Relaxed structures from a DFT study of Mn on Al's site in In3AlAs4 (P-43m)

They can include metastable forms and reference structures, such as a clean host or a free molecule. Learned potentials proposed many of the starting structures, and made any amorphous part.

A periodic cell (Al5As24In18Mn, charge +4), relaxed in r2SCAN+rVV10:
48
Lattice="-5.9727 -5.9727 5.9727 -5.9727 5.9727 5.9727 -5.9727 0 -11.9455" pbc="T T T"
As -7.256 -1.27 -10.641
In -8.96 0.042 -8.927
As -10.5 -1.453 -7.405
As -7.388 1.438 -7.385
In -8.946 -2.998 -5.976
Al -5.988 -0.008 -5.929
In -8.957 2.981 -5.944
As -10.655 -4.635 -4.663
As -10.531 1.431 -4.566
As -7.41 -1.452 -4.52
As -4.549 1.432 -4.528
In -11.974 -2.988 -2.994
In -8.955 0.012 -2.986
In -3 0.006 -2.979
In -11.897 2.957 -2.956
In -5.997 2.99 -3.005
As -10.488 -1.455 -1.455
As -4.528 -1.394 -1.387
As -13.387 1.417 -1.426
As -7.405 1.439 -1.429
As -10.534 4.59 -1.435
In -8.965 -3.018 -0.001
Al -11.902 -0.009 -0.028
Al -6.022 -0.015 0.026
Mn -0.005 0.002 0.003
In -8.951 2.99 -0.003
As -13.384 -1.387 1.394
As -10.506 1.443 1.42
As -4.544 1.419 1.427
As -7.383 4.601 1.433
As -7.434 -1.461 1.454
In -5.95 -2.992 2.993
In -14.925 0.006 2.979
In -8.971 0.008 2.98
In -11.921 2.989 2.994
In -6.017 2.966 2.954
As -10.517 -1.448 4.52
As -13.373 1.441 4.521
As -7.381 1.426 4.553
As -7.275 -4.636 4.679
Al -11.932 0.005 5.925
In -8.959 2.962 5.94
In -8.983 -2.992 5.979
Al -5.962 -0.022 5.962
As -7.409 -1.438 7.393
As -10.533 1.433 7.395
In -8.954 0.035 8.92
As -10.672 -1.26 10.645

A periodic cell (Al5As24In18Mn, charge +4, atomic moments summing to 3.6 μB), relaxed in r2SCAN+rVV10:
48
Lattice="-5.9727 -5.9727 5.9727 -5.9727 5.9727 5.9727 -5.9727 0 -11.9455" pbc="T T T"
As -7.409 1.454 -7.401
In -8.955 -2.993 -6.008
Al -6.001 0.006 -5.962
In -8.972 3.003 -5.956
As -10.55 -4.59 -4.579
As -13.364 -1.424 -4.55
As -7.424 -1.432 -4.54
As -10.515 1.444 -4.545
As -4.552 1.421 -4.535
In -11.966 -2.987 -2.988
In -8.967 0.002 -2.992
In -2.999 -0.037 -2.981
In -11.914 3.005 -3.005
In -5.965 2.968 -2.969
As -10.494 -1.451 -1.434
As -4.589 -1.424 -1.421
As -16.513 -1.348 -1.395
As -13.36 1.445 -1.434
As -7.416 1.435 -1.426
As -10.525 4.574 -1.414
In -8.951 -3.03 -0.001
Al -11.915 -0.002 -0.024
Al -6.002 0.006 0.019
Mn -0.015 0.005 0.012
In -8.957 2.989 -0.004
As -13.337 -1.424 1.421
As -7.42 -1.446 1.433
As -1.427 -1.368 1.409
As -10.508 1.43 1.432
As -4.559 1.45 1.435
As -7.4 4.574 1.417
In -5.95 -2.99 2.98
In -14.917 -0.04 2.965
In -8.944 -0.001 2.988
In -3.013 0.028 3.011
In -11.953 2.969 2.955
In -5.999 3.008 3.001
As -10.494 -1.436 4.537
As -13.374 1.414 4.535
As -7.402 1.445 4.543
As -7.373 -4.591 4.576
As -4.559 -1.427 4.552
In -8.95 2.998 5.943
In -8.959 -2.993 6.003
Al -11.914 -0.005 5.955
Al -5.975 0.022 5.973
As -10.514 1.447 7.4
In -8.934 0.027 8.933

A periodic cell (Al5As24In18Mn, charge +2, atomic moments summing to 2.5 μB), relaxed in r2SCAN+rVV10:
48
Lattice="-5.9727 -5.9727 5.9727 -5.9727 5.9727 5.9727 -5.9727 0 -11.9455" pbc="T T T"
In -8.973 0.017 -8.941
As -10.522 -1.439 -7.394
As -7.404 1.439 -7.408
In -8.943 -2.979 -5.992
Al -5.98 0.006 -5.964
In -8.961 2.991 -5.952
As -10.538 -4.578 -4.57
As -7.407 -1.43 -4.54
As -10.512 1.432 -4.544
As -4.544 1.439 -4.545
In -11.96 -2.979 -2.985
In -8.948 0 -2.977
In -3.013 -0.021 -3.001
In -11.908 2.993 -2.985
In -5.974 2.984 -2.985
As -16.521 -1.382 -1.394
As -10.506 -1.435 -1.436
As -4.556 -1.419 -1.421
As -13.382 1.436 -1.442
As -7.397 1.434 -1.427
As -10.518 4.566 -1.426
In -8.958 -2.995 -0.006
Al -11.939 0.006 -0.015
Al -5.982 0.008 0.014
Mn -0.014 0.004 0.011
In -8.96 2.982 -0.006
As -13.363 -1.422 1.417
As -7.411 -1.438 1.432
As -1.417 -1.399 1.41
As -10.516 1.433 1.423
As -4.54 1.44 1.443
As -7.403 4.563 1.423
In -5.958 -2.978 2.98
In -14.906 -0.024 2.994
In -8.968 -0.003 2.972
In -11.942 2.984 2.979
In -6.009 2.997 2.983
As -10.511 -1.431 4.535
As -13.373 1.436 4.537
As -7.406 1.433 4.541
As -7.381 -4.577 4.566
In -8.961 2.986 5.946
In -8.973 -2.98 5.988
Al -11.939 0.002 5.96
Al -5.975 0.01 5.974
As -7.401 -1.435 7.398
As -10.52 1.435 7.408
In -8.95 0.017 8.941

A periodic cell (Al5As24In18Mn, atomic moments summing to 3.8 μB), relaxed in r2SCAN+rVV10 with forces of up to 0.18 eV/Å left:
48
Lattice="-5.9727 -5.9727 5.9727 -5.9727 5.9727 5.9727 -5.9727 0 -11.9455" pbc="T T T"
As -7.434 -1.356 -10.482
As -7.435 1.438 -7.404
In -8.965 -3.039 -5.972
Al -6.001 0.003 -5.986
In -8.961 3.038 -5.984
As -7.423 -1.442 -4.558
As -4.577 1.448 -4.573
As -10.521 1.468 -4.56
As -10.493 -4.616 -4.514
In -11.931 -3.03 -2.996
In -5.975 -2.976 -2.993
In -14.87 -0.025 -3.037
In -8.97 0.013 -3.012
In -3.036 0.01 -3.037
In -11.937 3.035 -2.995
As -10.516 -1.43 -1.452
As -13.356 1.433 -1.458
As -4.559 -1.411 -1.439
As -7.408 1.425 -1.442
As -10.507 4.559 -1.416
In -8.963 -2.971 -0.002
Al -11.932 0.008 -0.007
Al -5.988 0.003 0.008
In -8.957 2.978 -0.003
As -13.361 -1.411 1.435
As -10.507 1.428 1.44
As -7.411 4.56 1.416
As -7.405 -1.436 1.451
As -4.566 1.433 1.451
In -11.943 -2.973 2.99
In -5.987 -3.034 2.994
In -14.883 0.008 3.033
In -8.948 0.012 3.009
In -3.053 -0.016 3.036
In -5.975 3.034 2.988
As -7.433 -4.615 4.518
As -4.58 -1.472 4.576
As -10.501 -1.434 4.558
As -13.347 1.451 4.57
As -7.394 1.467 4.555
In -8.959 -3.036 5.962
Al -11.923 0.009 5.984
Al -5.975 0.011 5.974
In -8.953 3.039 5.974
Mn -5.976 5.96 5.975
As -7.371 -1.473 7.368
As -10.48 1.438 7.404
As -10.491 -1.359 10.488

A periodic cell (Al5As24In18Mn, charge -2, atomic moments summing to 3.9 μB), relaxed in r2SCAN+rVV10:
48
Lattice="-5.9727 -5.9727 5.9727 -5.9727 5.9727 5.9727 -5.9727 0 -11.9455" pbc="T T T"
As -7.39 1.405 -7.453
As -10.533 -1.428 -7.372
In -8.94 3.005 -6.06
Al -11.957 0.004 -5.956
Al -5.97 0.007 -6.014
In -8.956 -2.994 -5.943
As -10.495 -4.567 -4.567
As -4.56 1.437 -4.573
As -10.5 1.457 -4.565
As -13.364 -1.45 -4.539
As -7.386 -1.405 -4.546
In -11.872 -3.007 -3.012
In -5.968 -2.969 -2.975
In -14.932 -0.072 -2.958
In -8.976 0.008 -2.995
In -2.993 0.027 -2.999
In -11.965 2.967 -2.983
As -16.521 -1.386 -1.38
As -10.534 -1.401 -1.406
As -4.528 -1.428 -1.422
As -13.375 1.407 -1.417
As -7.397 1.437 -1.445
As -10.506 4.535 -1.45
In -8.961 -2.963 0
Al -11.966 0.001 0.027
Al -5.961 0.015 -0.02
Mn -0.077 0.035 0.009
In -8.957 2.982 -0.002
As -13.39 -1.439 1.439
As -7.401 -1.393 1.413
As -10.531 1.439 1.437
As -4.527 1.406 1.408
As -7.404 4.52 1.454
In -11.931 -2.972 2.978
In -5.982 -2.961 2.974
In -2.99 -0.065 2.97
In -14.925 0.044 2.981
In -8.956 0.024 2.992
In -5.889 2.996 3.002
As -7.443 -4.488 4.485
As -7.394 1.445 4.54
As -10.537 -1.39 4.554
As -13.365 1.452 4.57
In -8.967 -2.977 5.943
Al -11.963 0.01 6.01
In -8.968 2.961 6.001
As -10.519 1.405 7.436
As -7.434 4.481 7.428

A periodic cell (Al5As24In18Mn, charge -4, atomic moments summing to 3.1 μB), relaxed in r2SCAN+rVV10 with forces of up to 0.26 eV/Å left:
48
Lattice="-5.9727 -5.9727 5.9727 -5.9727 5.9727 5.9727 -5.9727 0 -11.9455" pbc="T T T"
Mn -5.937 0.01 -11.845
As -7.388 1.395 -7.449
As -10.529 4.552 -7.385
In -8.944 2.982 -6.06
In -8.956 -2.963 -5.976
Al -5.965 0.029 -5.998
As -7.4 -1.371 -4.563
As -10.515 1.459 -4.572
As -4.556 1.471 -4.58
As -10.424 -4.522 -4.504
In -11.891 -2.991 -2.999
In -6.008 -2.949 -2.983
In -8.974 0.044 -2.994
In -2.989 0.047 -3.002
In -11.986 2.98 -2.988
As -10.54 -1.363 -1.41
As -4.547 -1.426 -1.429
As -13.394 1.404 -1.425
As -7.379 1.442 -1.431
As -10.526 4.531 -1.422
In -8.968 -2.945 -0.034
Al -11.981 0.018 0.017
Al -5.964 -0.004 -0.008
In -8.953 2.991 0.001
As -1.48 -1.47 1.449
As -13.389 -1.444 1.426
As -7.41 -1.403 1.413
As -4.526 1.415 1.389
As -10.55 1.458 1.429
As -7.403 4.54 1.44
In -6.05 -3.029 3.01
In -11.92 -2.945 2.99
In -3.017 -0.056 2.969
In -14.909 -0.002 3.016
In -8.955 0.045 2.974
In -5.913 2.99 2.976
As -7.372 -4.641 4.58
As -10.517 -1.366 4.558
As -4.594 -1.441 4.554
As -13.361 1.432 4.58
As -7.395 1.454 4.552
In -8.926 -3.015 5.881
Al -11.948 0.014 6.007
Al -5.982 -0.006 5.974
In -8.993 2.967 6.003
As -7.383 -1.466 7.367
As -10.524 1.398 7.442
In -8.96 -0.093 8.952

A periodic cell (Al5As24In18Mn, charge -3, atomic moments summing to 3.5 μB), relaxed in r2SCAN+rVV10 with forces of up to 0.16 eV/Å left:
48
Lattice="-5.9727 -5.9727 5.9727 -5.9727 5.9727 5.9727 -5.9727 0 -11.9455" pbc="T T T"
As -10.536 -1.433 -7.367
As -7.373 1.394 -7.445
In -8.946 2.999 -6.092
Al -5.957 0.017 -5.99
In -8.956 -2.994 -5.944
As -10.472 -4.589 -4.578
As -4.535 1.447 -4.557
As -10.509 1.469 -4.587
As -13.346 -1.48 -4.549
As -7.403 -1.374 -4.536
In -11.857 -3.039 -3.022
In -5.974 -2.953 -2.992
In -14.909 -0.082 -2.973
In -8.993 0.045 -2.983
In -2.994 -0.002 -2.986
In -11.957 2.968 -2.981
As -16.517 -1.361 -1.395
As -10.551 -1.395 -1.416
As -4.551 -1.436 -1.409
As -13.377 1.421 -1.419
As -7.39 1.444 -1.442
As -10.506 4.537 -1.436
In -8.97 -2.934 -0.007
Al -11.971 0.005 0.017
Al -5.966 0.015 -0.014
Mn -0.088 -0.033 0.047
In -8.963 2.976 -0.004
As -13.396 -1.445 1.423
As -7.407 -1.377 1.407
As -10.542 1.436 1.434
As -4.531 1.43 1.394
As -7.411 4.527 1.439
In -11.927 -2.951 2.981
In -6.006 -2.973 2.988
In -14.908 0.041 2.997
In -8.957 0.028 2.989
In -3.007 -0.035 2.98
In -5.88 3.024 2.994
As -7.412 -4.552 4.504
As -7.38 1.453 4.533
As -10.529 -1.376 4.565
As -13.357 1.471 4.581
In -8.936 -2.985 5.909
Al -11.952 0.019 6.011
Al -5.989 -0.014 5.978
In -8.989 2.941 5.989
As -10.514 1.397 7.454
As -7.484 4.461 7.454

A periodic cell (Al5As24In18Mn, charge -1, atomic moments summing to 4.4 μB), relaxed in r2SCAN+rVV10:
48
Lattice="-5.9727 -5.9727 5.9727 -5.9727 5.9727 5.9727 -5.9727 0 -11.9455" pbc="T T T"
As -7.395 1.419 -7.426
Al -5.967 0.007 -5.992
In -8.958 2.976 -6.013
In -8.96 -2.984 -5.945
As -4.55 1.442 -4.559
As -10.496 -4.52 -4.518
As -7.387 -1.412 -4.546
As -10.517 1.44 -4.544
In -11.918 -2.978 -2.988
In -5.97 -2.971 -2.979
In -14.931 -0.041 -2.983
In -8.963 0.008 -2.997
In -2.986 0.03 -2.995
In -11.982 2.976 -2.98
As -10.52 -1.402 -1.417
As -4.527 -1.427 -1.431
As -13.39 1.418 -1.415
As -7.401 1.439 -1.442
As -10.515 4.537 -1.439
In -8.96 -2.968 -0.003
Al -11.958 0.009 0.018
Al -5.964 0.009 -0.018
In -8.96 2.99 -0.003
As -13.393 -1.43 1.429
As -7.4 -1.404 1.415
As -10.517 1.439 1.438
As -4.528 1.419 1.413
As -7.406 4.535 1.438
In -11.948 -2.971 2.975
In -5.999 -2.978 2.984
In -14.934 0.03 2.991
In -8.955 0.008 2.993
In -2.99 -0.041 2.982
In -5.936 2.977 2.978
As -7.422 -4.52 4.514
As -10.532 -1.41 4.544
As -7.401 1.44 4.541
As -4.535 4.524 4.53
As -4.553 -1.434 4.555
As -13.369 1.442 4.556
In -8.959 -2.985 5.939
Mn -5.979 -5.965 5.977
Al -11.955 0.006 5.991
Al -5.975 0.003 5.973
In -8.965 2.974 6.007
As -7.396 -1.435 7.391
As -10.525 1.417 7.423
As -7.419 4.517 7.418

A periodic cell (Al5As24In18Mn, charge +1, atomic moments summing to 3.2 μB), relaxed in r2SCAN+rVV10:
48
Lattice="-5.9727 -5.9727 5.9727 -5.9727 5.9727 5.9727 -5.9727 0 -11.9455" pbc="T T T"
As -7.406 1.426 -7.419
In -8.936 -2.995 -5.997
Al -5.978 0.005 -5.98
In -8.94 2.994 -5.986
As -10.502 -4.568 -4.567
As -7.407 -1.426 -4.553
As -10.512 1.457 -4.556
As -4.55 1.436 -4.548
In -11.948 -3.013 -3.007
In -5.976 -2.98 -2.993
In -14.88 -0.02 -3.027
In -8.962 0.006 -2.994
In -3.021 -0.015 -2.994
In -11.929 3.02 -3.009
As -13.364 1.439 -1.463
As -16.447 -1.37 -1.43
As -10.516 -1.437 -1.445
As -4.562 -1.427 -1.421
As -7.401 1.43 -1.433
As -10.51 4.559 -1.435
In -8.962 -2.985 -0.002
Al -11.938 0.014 -0.016
Al -5.983 0.008 0.016
In -8.957 2.984 -0.003
As -13.358 -1.427 1.414
As -7.405 -1.442 1.446
As -1.477 -1.368 1.44
As -10.512 1.431 1.432
As -7.406 4.56 1.436
As -4.559 1.439 1.456
In -11.941 -2.978 2.989
In -5.972 -3.016 3.004
In -14.898 -0.02 2.988
In -8.958 0.003 2.992
In -3.039 -0.009 3.026
In -5.979 3.02 3.003
As -13.375 1.439 4.543
As -7.429 -4.565 4.575
As -4.574 -1.451 4.57
As -10.521 -1.417 4.553
As -7.403 1.457 4.55
In -8.991 -2.99 5.986
Al -11.946 0.014 5.98
Al -5.975 0.017 5.974
In -8.972 2.997 5.974
Mn -5.977 5.947 5.971
As -7.377 -1.451 7.373
As -10.508 1.427 7.422

A periodic cell (Al5As24In18Mn, charge +3, atomic moments summing to 1.9 μB), relaxed in r2SCAN+rVV10:
48
Lattice="-5.9727 -5.9727 5.9727 -5.9727 5.9727 5.9727 -5.9727 0 -11.9455" pbc="T T T"
As -10.516 -1.435 -7.4
As -7.395 1.433 -7.413
In -8.936 -2.979 -5.996
Al -5.971 -0.001 -5.957
In -8.952 2.979 -5.958
As -10.551 -4.575 -4.593
As -10.513 1.429 -4.559
As -7.4 -1.435 -4.538
As -4.531 1.431 -4.545
In -11.959 -2.98 -2.989
In -8.956 -0.001 -2.993
In -2.99 -0.011 -2.99
In -11.896 2.98 -2.988
In -5.97 2.979 -3
As -10.502 -1.439 -1.441
As -4.545 -1.415 -1.419
As -13.375 1.439 -1.443
As -7.399 1.432 -1.444
As -10.516 4.568 -1.433
In -8.954 -2.999 -0.011
Al -11.923 0.005 -0.013
Al -5.99 0.008 0.002
In -8.956 2.97 -0.013
As -13.364 -1.417 1.407
As -7.407 -1.44 1.425
As -1.405 -1.386 1.396
As -10.505 1.431 1.428
As -4.537 1.441 1.43
As -7.402 4.564 1.419
In -5.95 -2.98 2.973
In -14.926 -0.015 2.968
In -8.954 -0.004 2.982
In -3 0.009 2.993
In -11.938 2.977 2.984
In -6.01 2.986 2.972
As -10.511 -1.433 4.527
As -13.382 1.426 4.522
As -7.392 1.429 4.542
As -7.366 -4.571 4.573
Al -11.946 -0.004 5.944
In -8.962 2.97 5.939
In -8.972 -2.977 5.981
Al -5.969 0.005 5.967
Mn -5.983 5.966 5.969
As -7.395 -1.432 7.389
As -10.521 1.427 7.403
In -8.938 0.009 8.939
As -10.548 -1.374 10.545

A periodic cell (Al5As24In18Mn, charge -1, atomic moments summing to 4.4 μB), relaxed in r2SCAN+rVV10 with forces of up to 0.19 eV/Å left:
48
Lattice="-5.9727 -5.9727 5.9727 -5.9727 5.9727 5.9727 -5.9727 0 -11.9455" pbc="T T T"
As -7.404 1.414 -7.437
In -8.971 -2.989 -5.952
Al -5.977 0.004 -5.998
In -8.977 2.967 -6.024
As -7.389 -1.424 -4.553
As -4.555 1.432 -4.565
As -10.508 -4.52 -4.521
As -10.519 1.422 -4.545
In -11.922 -2.975 -2.983
In -5.974 -2.979 -2.98
In -8.96 -0.007 -3.001
In -2.99 0.018 -3
In -11.981 2.953 -2.979
As -10.526 -1.4 -1.414
As -4.531 -1.435 -1.431
As -13.401 1.408 -1.416
As -7.408 1.432 -1.444
As -10.526 4.531 -1.447
In -8.968 -2.98 -0.014
Al -11.971 0.002 0.021
Al -5.968 0.007 -0.02
Mn -0.05 0.024 0.028
In -8.97 2.984 -0.008
As -13.404 -1.445 1.422
As -7.403 -1.419 1.401
As -10.525 1.432 1.434
As -4.528 1.415 1.408
As -7.411 4.522 1.435
In -11.956 -2.982 2.969
In -6.002 -2.984 2.979
In -2.989 -0.057 2.968
In -14.946 0.018 2.977
In -8.959 -0.007 2.976
In -5.936 2.969 2.981
As -7.437 -4.519 4.507
As -10.548 -1.409 4.531
As -4.561 -1.443 4.549
As -13.38 1.43 4.544
As -7.409 1.423 4.529
As -4.555 4.529 4.537
In -8.974 -2.978 5.929
Al -11.971 -0.002 5.985
Al -5.984 -0.005 5.971
In -8.975 2.952 5.995
As -7.406 -1.441 7.39
As -10.537 1.407 7.416
As -7.424 4.49 7.413
In -8.971 -0.049 8.962

A periodic cell (Al11As48In36Mn, atomic moments summing to 3.8 μB), relaxed in r2SCAN+rVV10:
96
Lattice="5.9727 11.9455 5.9727 5.9727 5.9727 -11.9455 -5.9727 11.9455 -5.9727" pbc="T T T"
As 1.434 19.348 -16.476
In 2.983 11.957 -14.934
In 2.988 17.948 -14.928
As 1.433 16.485 -13.381
Al -0.008 11.942 -11.933
Al 5.976 11.924 -11.939
In 2.986 14.925 -11.95
Al 0.006 17.902 -11.943
Al 5.975 17.904 -11.941
In 2.992 20.902 -11.946
Al 5.972 23.892 -11.942
Mn 5.967 29.85 -11.94
As 4.543 10.501 -10.513
As 1.429 13.366 -10.516
As -1.431 16.481 -10.509
As 4.541 16.48 -10.514
As 1.426 19.346 -10.522
As 4.538 22.469 -10.514
In 2.998 5.983 -8.969
In 0.006 8.955 -8.963
In 6.008 8.963 -8.954
In 2.991 11.935 -8.959
In 8.962 11.954 -8.954
In -0.004 14.917 -8.952
In 5.976 14.924 -8.954
In 2.989 17.92 -8.962
In 8.955 17.95 -8.961
In -0.006 20.892 -8.957
In 5.971 20.906 -8.962
In 2.981 23.893 -8.958
In 5.957 26.871 -8.951
In -3.002 11.951 -8.941
As 4.563 7.396 -7.403
As 1.432 10.509 -7.401
As 7.407 10.53 -7.389
As -1.434 13.366 -7.38
As 4.55 13.361 -7.399
As 1.433 16.481 -7.412
As 7.407 16.488 -7.409
As 4.551 19.343 -7.401
As 10.504 19.346 -7.406
As 1.424 22.456 -7.405
As 7.386 22.479 -7.407
As 4.534 25.308 -7.383
In 2.981 2.982 -5.962
Al 0.009 5.969 -5.976
In 2.991 8.946 -5.974
Al -0.001 11.929 -5.963
Al 5.966 11.932 -5.962
In 2.986 14.92 -5.976
In 8.951 14.923 -5.962
Al 0.008 17.903 -5.976
Al 5.976 17.905 -5.973
In 2.989 20.902 -5.977
In 8.959 20.916 -6.008
In -2.986 14.932 -5.935
As 1.431 19.338 -4.562
As 7.409 19.348 -4.563
As 1.428 7.394 -4.542
As -1.44 10.512 -4.538
As 4.532 10.51 -4.536
As 1.423 13.374 -4.545
As 7.383 13.367 -4.54
As 10.5 16.449 -4.533
As -1.42 16.5 -4.536
As 4.539 16.483 -4.546
As 4.531 22.46 -4.531
In 2.983 5.962 -2.979
In -0.007 8.953 -2.985
In 2.98 11.948 -2.98
In -0.002 14.93 -2.979
In 5.967 14.93 -2.981
In 2.986 17.92 -2.988
In 0.012 20.896 -2.993
As 1.43 4.527 -1.426
As -1.421 7.388 -1.42
As 4.545 7.388 -1.421
As 1.428 10.508 -1.43
As -1.414 13.366 -1.413
As 4.543 13.371 -1.421
As 1.428 16.497 -1.432
As 7.412 16.486 -1.435
As -1.428 19.348 -1.427
As 4.562 19.333 -1.436
As 1.43 22.422 -1.435
In 2.99 8.952 0.005
Al 5.968 11.932 0.005
In 2.981 14.933 0.001
In 2.993 20.897 -0.019
As 1.424 7.396 1.425
As 4.535 10.515 1.437
As 1.414 13.375 1.415
As 7.379 13.373 1.44
As 4.539 16.502 1.418
As 1.426 19.351 1.428
In 5.937 14.939 2.993

A periodic cell (Al11As48In36Mn, charge -1, atomic moments summing to 4.4 μB), relaxed in r2SCAN+rVV10:
96
Lattice="5.9727 11.9455 5.9727 5.9727 5.9727 -11.9455 -5.9727 11.9455 -5.9727" pbc="T T T"
In 2.981 17.956 -14.935
In 2.994 23.903 -14.923
As 1.43 16.49 -13.39
In 2.982 14.931 -11.956
Al 0.001 17.906 -11.951
Al 5.974 17.908 -11.943
In 2.989 20.905 -11.949
Mn 5.97 29.848 -11.943
As 4.541 10.506 -10.514
As 1.427 13.373 -10.524
As -1.433 16.489 -10.515
As 4.542 16.482 -10.517
As 1.424 19.347 -10.525
As 4.538 22.466 -10.513
In 6.003 8.957 -8.954
In 2.99 11.942 -8.964
In -0.01 14.917 -8.959
In 5.981 14.93 -8.951
In 2.99 17.922 -8.964
In 5.974 20.903 -8.96
In 2.984 23.897 -8.953
In 8.95 23.904 -8.966
In 5.939 26.871 -8.957
As 4.55 7.396 -7.406
As 1.429 10.517 -7.405
As 7.402 10.535 -7.39
As -1.434 13.369 -7.396
As 4.548 13.367 -7.396
As 1.432 16.483 -7.418
As 7.416 16.487 -7.405
As 4.555 19.338 -7.401
As 1.428 22.457 -7.402
As 7.395 22.476 -7.411
As 4.544 25.306 -7.379
In 2.986 8.944 -5.982
Al -0.008 11.933 -5.971
Al 5.963 11.934 -5.957
In 2.987 14.927 -5.975
Al 0.013 17.906 -5.981
Al 5.985 17.904 -5.972
In 2.998 20.901 -5.975
In 8.96 20.901 -6.005
Al 5.975 23.879 -5.971
In 2.979 26.864 -5.964
In -2.983 14.929 -5.942
In 8.957 14.922 -5.941
As 1.434 19.336 -4.568
As 7.411 19.342 -4.552
As 1.421 7.4 -4.546
As -1.446 10.517 -4.542
As 4.526 10.509 -4.539
As -4.531 13.4 -4.53
As 1.421 13.375 -4.549
As 7.377 13.363 -4.538
As -1.418 16.508 -4.542
As 4.543 16.485 -4.544
As 10.483 16.462 -4.516
As 4.559 22.457 -4.55
In 2.98 5.97 -2.982
In -0.011 8.958 -2.99
In 5.97 8.954 -2.985
In 2.979 11.949 -2.981
In -0.004 14.932 -2.984
In 5.97 14.929 -2.974
In 2.991 17.924 -2.988
In 8.957 17.889 -2.983
In 0.031 20.895 -2.988
In 5.982 20.891 -2.993
In 2.988 23.862 -2.987
As 1.454 22.437 -1.46
As 1.431 4.533 -1.432
As -1.423 7.393 -1.422
As 4.549 7.394 -1.425
As 1.427 10.51 -1.429
As -1.415 13.37 -1.415
As 4.545 13.365 -1.418
As 1.432 16.494 -1.435
As 7.394 16.485 -1.412
As 4.566 19.333 -1.429
As -1.421 19.355 -1.421
Al 0.002 5.953 0.004
In 2.994 8.957 0.008
Al 5.973 11.931 0.013
In 2.984 14.93 0.001
Al 0.002 17.916 0.003
Al 5.972 17.907 0.004
In 2.988 20.899 -0.034
As 1.425 7.399 1.425
As 4.539 10.514 1.443
As 1.415 13.373 1.415
As 7.393 13.369 1.437
As 4.533 16.503 1.423
As 1.421 19.361 1.421
In 2.99 11.981 2.99
In 5.941 14.929 2.986
As 4.53 13.394 4.529

A periodic cell (Al11As48In36Mn, charge +1, atomic moments summing to 3.2 μB), relaxed in r2SCAN+rVV10:
96
Lattice="5.9727 11.9455 5.9727 5.9727 5.9727 -11.9455 -5.9727 11.9455 -5.9727" pbc="T T T"
In 2.974 11.971 -14.934
In -0.018 14.949 -14.92
As 1.435 16.502 -13.38
As 4.561 19.362 -13.355
As 4.554 25.349 -13.358
In 2.986 14.939 -11.951
Al 5.971 11.944 -11.943
Al -0.002 11.966 -11.942
Al 0.003 17.92 -11.945
Al 5.971 17.912 -11.944
In 2.99 20.908 -11.94
Al 5.973 23.899 -11.938
Mn 5.971 29.852 -11.944
As 4.54 10.506 -10.524
As 1.433 13.384 -10.514
As -1.431 16.501 -10.509
As 4.534 16.497 -10.514
As 1.423 19.355 -10.519
As 7.378 19.363 -10.534
As 4.542 22.472 -10.512
As 7.391 25.35 -10.521
In -0.006 8.982 -8.951
In 5.977 8.957 -8.963
In -2.977 11.964 -8.963
In 2.99 11.95 -8.96
In 5.964 14.938 -8.963
In 0.012 14.953 -8.956
In 2.987 17.936 -8.96
In 8.935 17.962 -8.969
In 5.97 20.912 -8.957
In 2.982 23.896 -8.96
In 2.967 5.991 -8.949
As 4.546 7.403 -7.4
As 1.433 10.529 -7.4
As 7.417 10.524 -7.406
As -1.417 13.382 -7.399
As 4.545 13.379 -7.401
As 1.439 16.507 -7.397
As 7.396 16.506 -7.41
As 10.511 19.334 -7.39
As 4.546 19.354 -7.396
As 1.424 22.471 -7.402
As 7.388 22.487 -7.406
As 4.521 25.325 -7.388
In 2.98 3.005 -5.961
Al 0.002 5.982 -5.962
In -2.969 8.968 -5.976
In 2.99 8.973 -5.969
Al 0.001 11.947 -5.964
Al 5.967 11.942 -5.979
In -2.981 14.933 -5.965
In 2.984 14.936 -5.97
In 8.943 14.949 -5.968
Al -0.004 17.922 -5.97
Al 5.968 17.924 -5.967
In 2.985 20.914 -5.98
In 8.942 20.915 -5.998
As 4.539 22.472 -4.55
As 1.435 7.409 -4.541
As -1.424 10.522 -4.53
As 4.542 10.528 -4.534
As -4.533 13.352 -4.534
As 1.427 13.382 -4.545
As 7.389 13.375 -4.544
As -1.43 16.5 -4.526
As 4.536 16.498 -4.543
As 10.507 16.499 -4.526
As 1.431 19.355 -4.546
As 7.394 19.364 -4.544
In 2.983 5.977 -2.978
In 0.008 8.964 -2.977
In 5.972 8.963 -2.984
In -2.965 11.97 -2.969
In 2.985 11.96 -2.982
In 0.006 14.936 -2.979
In 5.96 14.938 -2.985
In 2.981 17.924 -2.981
In 0.007 20.929 -2.985
As 1.423 4.533 -1.423
As -1.425 7.405 -1.424
As 4.542 7.407 -1.421
As 1.437 10.524 -1.426
As 4.545 13.379 -1.42
As 1.428 16.5 -1.423
As 7.39 16.491 -1.426
As 4.554 19.342 -1.434
As 1.45 22.47 -1.419
In 2.989 8.968 0.006
Al 5.972 11.95 0.006
In 2.983 14.938 0.004
As 1.425 7.412 1.426
As 4.534 10.541 1.445
As 7.389 13.384 1.442
As 4.53 16.508 1.43
In 2.991 6.002 2.991
In 5.941 14.938 2.991
